DFT results

crystal	case	theory	remark	result
a-HfO2 with an OH site density of 6.7 sites/nm²	reaction O-H* + Hf(NMe2)4 → O-Hf(NMe2)3* + HNMe2 (Hf(NMe2)4 = tetrakis(dimethylamido)hafnium) at a full inhibitor layer of FC6H4NH2 (bound by FC6H4NH2 + OH* → C6H5NF* + H2O; 3.3 per nm²), less one molecule per cell,, at a gas pressure of 10 Pa, in a 1.19 nm² simulation cell	transition-state theory on HSE06-D3(BJ)//r²SCAN+rVV10	not checked against measurements; one patch of a glass that a learned potential made; with estimated vibrations	log10 of the net rate per site in s⁻¹ at 150 °C, ignoring competing reactions 0.6; log10 of the net rate per site in s⁻¹ at 250 °C, ignoring competing reactions -0.7; log10 of the net rate per site in s⁻¹ at 350 °C, ignoring competing reactions -1.5
Cu (111), bare	reaction [C8H17O3P]H* + HfCp(NMe2)3 → [C8H17O3P]Hf(C5H5)(NMe2)2* + HNMe2 (HfCp(NMe2)3 = (cyclopentadienyl)tris(dimethylamido)hafnium) at a full inhibitor layer of octylphosphonic acid (bound by OctPO3H2 → PC8H18O3* + ½ H2; 5.4 per nm²), at a gas pressure of 10 Pa, in a 1.48 nm² simulation cell	transition-state theory on rev-vdW-DF2//r²SCAN+rVV10	not checked against measurements; from a constrained structure, not a true saddle; the final products' energy is unknown; with estimated vibrations	log10 of the net rate per site in s⁻¹ at 150 °C, ignoring competing reactions -130.2; log10 of the net rate per site in s⁻¹ at 250 °C, ignoring competing reactions -105.8; log10 of the net rate per site in s⁻¹ at 350 °C, ignoring competing reactions -89.2
amorphous Al2O3 surface with 7.2 F atoms per nm²	reaction [C6H7N]* + MoCl5 → [C6H7N]·MoCl5 at a full inhibitor layer of aniline (bound by aniline → aniline*; 0.9 per nm²), at a gas pressure of 10 Pa, in a 1.11 nm² simulation cell	transition-state theory on r²SCAN+rVV10	not checked against measurements; one patch of a glass that a learned potential made; the slab has a lower form; with estimated vibrations	log10 of the net rate per site in s⁻¹ at 250 °C, ignoring competing reactions -4.4; log10 of the net rate per site in s⁻¹ at 400 °C, ignoring competing reactions -3.7; log10 of the net rate per site in s⁻¹ at 550 °C, ignoring competing reactions -3.3
W (110), bare	reaction [C6H5N]H* + Zr(NMe2)4 → [C6H5N]Zr(NMe2)3* + HNMe2 (Zr(NMe2)4 = tetrakis(dimethylamido)zirconium) at a full inhibitor layer of aniline (bound by aniline → C6H6N* + ½ H2; 2.7 per nm²), at a gas pressure of 10 Pa, in a 1.48 nm² simulation cell	transition-state theory on r²SCAN+rVV10	not checked against measurements; with estimated vibrations	log10 of the net rate per site in s⁻¹ at 150 °C, ignoring competing reactions -4.2; log10 of the net rate per site in s⁻¹ at 250 °C, ignoring competing reactions -4.8; log10 of the net rate per site in s⁻¹ at 350 °C, ignoring competing reactions -5.1
bare Mo(110)	reaction MoF6 → MoF4* + F* + F* at a full inhibitor layer of acetylacetone (enol) (bound by Hacac → C5H7O2* + ½ H2; 3.3 per nm²), 1.54 nm² cell, gas at 10 Pa	transition-state theory on r²SCAN+rVV10	not checked against measurements; each molecule is taken to wait as the bound ion; the adsorbed precursor is ionized, so this holds only at about one per cell; the inhibitors move aside, over an unknown barrier; the product can fall back, so it assumes a further step that takes 1 s; with estimated vibrations	log10 of the net rate per site in s⁻¹ at 250 °C, ignoring competing reactions 1.6; log10 of the net rate per site in s⁻¹ at 400 °C, ignoring competing reactions 0.9; log10 of the net rate per site in s⁻¹ at 550 °C, ignoring competing reactions -1.1
amorphous MoO3 with 4.1 OH/nm² (model of the native oxide on Mo)	reaction C2H3O2* + H2O → AcOH + OH* at a full inhibitor layer of acetic acid (bound by AcOH + OH* → C2H3O2* + H2O; 4.1 per nm²), at a gas pressure of 10 Pa, in a 1.46 nm² simulation cell	transition-state theory on ωB97M-V//r²SCAN+rVV10	r2SCAN+rVV10 missed its lab check on layers' densities and losses; an upper limit; from a constrained structure, not a true saddle; one patch of a glass that a learned potential made; the loss may only thin the layer; with estimated vibrations	log10 of the net rate per site in s⁻¹ at 150 °C, ignoring competing reactions -0.5; log10 of the net rate per site in s⁻¹ at 250 °C, ignoring competing reactions 0.2; log10 of the net rate per site in s⁻¹ at 350 °C, ignoring competing reactions 0.7; log10 of the net rate per site in s⁻¹ at 450 °C, ignoring competing reactions 1.1
Si0.5Ge0.5(100), with OH on each dimer's Si and H on its Ge, on alternate sides of the row	reaction Ge-H* + MoOCl4 → Ge-Cl* + MoHOCl3, 1.22 nm² cell, gas at 10 Pa	transition-state theory on HSE06-D3(BJ)//r²SCAN+rVV10	r2SCAN+rVV10 missed its lab check on sticking probabilities; an electron probably moves on adsorption; its electronic state is in doubt; one random arrangement of the alloy; with estimated vibrations	log10 of the net rate per site in s⁻¹ at 150 °C, ignoring competing reactions -0.7; log10 of the net rate per site in s⁻¹ at 250 °C, ignoring competing reactions 1.7; log10 of the net rate per site in s⁻¹ at 350 °C, ignoring competing reactions 3.3; log10 of the net rate per site in s⁻¹ at 450 °C, ignoring competing reactions 3.9
a-SiO2 with an OH site density of 4.1 sites/nm²	reaction Ru(tmm)(CO)3 → Ru(tmm)(CO)2* + CO (Ru(tmm)(CO)3 = tricarbonyl(trimethylenemethane)ruthenium) at a full inhibitor layer of phenol (bound by phenol + OH* → C6H5O* + H2O; 4.1 per nm²), less one molecule per cell,, at a gas pressure of 10 Pa, in a 1.45 nm² simulation cell	transition-state theory on ωB97M-V//r²SCAN+rVV10	not checked against measurements; a product has no bond to the surface, and might desorb; from a constrained structure, not a true saddle; one patch of a glass that a learned potential made; the constraint may raise the top; the slab has a lower form; with estimated vibrations	log10 of the net rate per site in s⁻¹ at 150 °C, ignoring competing reactions -21.9; log10 of the net rate per site in s⁻¹ at 250 °C, ignoring competing reactions -18.0; log10 of the net rate per site in s⁻¹ at 350 °C, ignoring competing reactions -15.4
Ru (0001), bare	reaction C11H19O2* + H2O → Hthd + OH* at a full inhibitor layer of 2,2,6,6-tetramethyl-3,5-heptanedione (enol) (bound by Hthd → C11H19O2* + ½ H2; 1.9 per nm²), at a gas pressure of 10 Pa, in a 1.57 nm² simulation cell	transition-state theory on r²SCAN+rVV10	this method missed its lab check on layers' densities and losses; the loss may only thin the layer; the reference surface relaxed to a lower form	log10 of the net rate per site in s⁻¹ at 150 °C, ignoring competing reactions -3.6; log10 of the net rate per site in s⁻¹ at 250 °C, ignoring competing reactions 1.0; log10 of the net rate per site in s⁻¹ at 350 °C, ignoring competing reactions 2.6; log10 of the net rate per site in s⁻¹ at 450 °C, ignoring competing reactions 3.4
bare TiN(100)	reaction [C6H6N]* + ZrCl4 → Cl* + [C6H6N]ZrCl3 at a full inhibitor layer of aniline (bound by aniline → C6H6N* + ½ H2; 4.5 per nm²), 1.78 nm² cell, gas at 10 Pa	transition-state theory on r²SCAN+rVV10	not checked against measurements; from a constrained structure, not a true saddle; in the adsorbed product the ligand only bridges to the surface; the constraint may raise the top; with estimated vibrations	log10 of the net rate per site in s⁻¹ at 150 °C, ignoring competing reactions -13.4; log10 of the net rate per site in s⁻¹ at 250 °C, ignoring competing reactions -11.1; log10 of the net rate per site in s⁻¹ at 350 °C, ignoring competing reactions -9.5
clean C54-TiSi2(001) surface	reaction Hf(MeCp)2Me(OMe) → Hf(MeCp)2Me* + OMe* (Hf(MeCp)2Me(OMe) = methoxo(methyl)bis(methylcyclopentadienyl)hafnium), at a gas pressure of 10 Pa, in a 1.57 nm² simulation cell	transition-state theory on r²SCAN+rVV10	this method missed its lab check on sticking probabilities; a lower, reacted state exists; other bonds change too; the product can fall back, so it assumes a further step that takes 1 s; the saddle may be that of another motion; the slab has a lower form	log10 of the net rate per site in s⁻¹ at 150 °C, ignoring competing reactions 4.1; log10 of the net rate per site in s⁻¹ at 250 °C, ignoring competing reactions 3.3; log10 of the net rate per site in s⁻¹ at 350 °C, ignoring competing reactions 0.2; log10 of the net rate per site in s⁻¹ at 450 °C, ignoring competing reactions -2.0
(110)-oriented silicon terminated with one hydrogen per topmost surface atom	reaction Si-H* + MoOCl4 → Si-MoOCl3* + HCl, at a gas pressure of 10 Pa, in a 1.25 nm² simulation cell	transition-state theory on HSE06-D3(BJ)//r²SCAN+rVV10	r2SCAN+rVV10 missed its lab check on sticking probabilities; a lower path may exist; a spin crossing wasn't calculated; an electron probably moves on adsorption; its electronic state is in doubt	log10 of the net rate per site in s⁻¹ at 150 °C, ignoring competing reactions -2.5; log10 of the net rate per site in s⁻¹ at 250 °C, ignoring competing reactions -1.5; log10 of the net rate per site in s⁻¹ at 350 °C, ignoring competing reactions -0.8; log10 of the net rate per site in s⁻¹ at 450 °C, ignoring competing reactions -0.2
wurtzite CoO(0001) with 5.7 bridging OH per nm² (a model of cobalt's native oxide)	reaction C3H9OSi* + H2 → C3H10OSi + H* at a full inhibitor layer of (dimethylamino)trimethylsilane (bound by SiMe3(NMe2) + H* → SiC3H9* + C2H7N; 2.8 per nm²), 1.40 nm² cell, gas at 10 Pa	transition-state theory on rev-vdW-DF2//r²SCAN+rVV10	r2SCAN+rVV10 missed its lab check on layers' densities and losses; this method nearly closes the oxide's gap	log10 of the net rate per site in s⁻¹ at 150 °C, ignoring competing reactions -6.7; log10 of the net rate per site in s⁻¹ at 250 °C, ignoring competing reactions -3.8; log10 of the net rate per site in s⁻¹ at 350 °C, ignoring competing reactions -2.0; log10 of the net rate per site in s⁻¹ at 450 °C, ignoring competing reactions -1.1
disordered RuO2 layer on Ru(0001), with 3.8 OH per nm² (a model of ruthenium's native oxide)	reaction RuCp2 → C10H9Ru* + H* (by C-H scission; RuCp2 = bis(cyclopentadienyl)ruthenium), 1.57 nm² cell, gas at 10 Pa	transition-state theory on r²SCAN+rVV10	this method missed its lab check on sticking probabilities; a higher saddle may lie on the way; a lower path may exist; one patch of a glass that a learned potential made; the product can fall back, so it assumes a further step that takes 1 s; with estimated vibrations	log10 of the net rate per site in s⁻¹ at 150 °C, ignoring competing reactions -8.3; log10 of the net rate per site in s⁻¹ at 250 °C, ignoring competing reactions -7.3; log10 of the net rate per site in s⁻¹ at 350 °C, ignoring competing reactions -8.1; log10 of the net rate per site in s⁻¹ at 450 °C, ignoring competing reactions -8.8
hydroxylated monoclinic ZrO2(-111), with 4.5 bridging OH per nm², carrying the product of O-H* + Mo(NMe2)4 → O-Mo(NMe2)3* + HNMe2	reaction Mo(NMe2)3* + H2 → MoH(NMe2)2* + HNMe2 (with further changes of bonds), at a gas pressure of 10 Pa, in a 1.33 nm² simulation cell	transition-state theory on HSE06-D3(BJ)//r²SCAN+rVV10	not checked against measurements; a barrierless path may exist; a bond of the adsorbed molecule is much longer than in the gas; a structure isn't fully relaxed; includes a rearrangement of the surface; other bonds change too; the precursor's own reaction is doubtful	log10 of the net rate per site in s⁻¹ at 150 °C, ignoring competing reactions -6.2; log10 of the net rate per site in s⁻¹ at 250 °C, ignoring competing reactions -4.6; log10 of the net rate per site in s⁻¹ at 350 °C, ignoring competing reactions -3.5; log10 of the net rate per site in s⁻¹ at 450 °C, ignoring competing reactions -2.7
hexagonal La2O3(0001) surface with a hydroxyl density of 10.0 OH/nm²	reaction O-H* + Ru(EtCp)2 → O-Ru(EtCp)* + EtCpH (Ru(EtCp)2 = bis(ethylcyclopentadienyl)ruthenium) at a full inhibitor layer of aniline (bound by aniline + OH* → C6H6N* + H2O; 3.3 per nm²), at a gas pressure of 10 Pa, in a 1.20 nm² simulation cell	transition-state theory on rev-vdW-DF2//r²SCAN+rVV10	not checked against measurements; from a constrained structure, not a true saddle; the final products' energy is unknown; the slab has a lower form; the surface has many forms, and lower ones may exist; with estimated vibrations	log10 of the net rate per site in s⁻¹ at 150 °C, ignoring competing reactions -60.7; log10 of the net rate per site in s⁻¹ at 250 °C, ignoring competing reactions -49.4; log10 of the net rate per site in s⁻¹ at 350 °C, ignoring competing reactions -41.7